Calculated properties

Compound & Method & Isochoric specific heat capacity (298 K) [J/g·K] \\
\hline
cubic copper oxyselenite & r2SCAN & 0.503 \\